Q: What does DFT-PBE give for an indium dopant on a tin site in SnCoO2 [R-3m] (on 1 of 7 sublattice sites)?
A: The density of electronic states g(E) within roughly 0.4 eV on either side of the Fermi level is 0.267 states/eV per atom.

Task: estimate the PBE+D3(BJ) result for H substituting for O in antiperovskite Ca3SnO [Pm-3m] (1 in 7) (remark: doubtful: it includes the strain energy of another functional's geometry).
Answer: substitution energy 6.1 eV

Q: What does HSE03 give for CoSbO4 (110) [Imma] (8.4 Å thick)?
A: The ionization potential (IP) is 7.4 eV.

Task: estimate the DFT (LDA) result for a neutral missing arsenic atom in Al6As2PSb3 [P31m] (36-atom supercell) (remark: doubtful).
Answer: total spin moment ms of the cell 0.000 μ_B and largest local magnetic moment (spin contribution) 0.000 μ_B

Q: What does revPBE give for GeSi3C3Sn (11-20) [P3m1] (8.3 Å thick) (remark: doubtful: it includes the strain energy of another functional's geometry)?
A: The surface energy is 0.6 J/m^2.

Task: estimate the PBE+D3(BJ) result for the (100) surface of InAl2P2As [Imm2] (4.0 Å film).
Answer: CBM depth below vacuum 3.7 eV

Task: estimate the DFT-PBE result for ordered Hf0.5Ti0.5Si2 (110) [F222] (8.5 Å thick).
Answer: density of electronic states g(E) within roughly 0.2 eV on either side of the Fermi level 0.586 states/eV per atom

Q: What does SCAN give for ordered Sn0.5Ge0.5O2 (010) [P21/c] (9.3 Å thick) (remark: doubtful: it includes the strain energy of another functional's geometry)?
A: The surface energy is 1.4 J/m^2.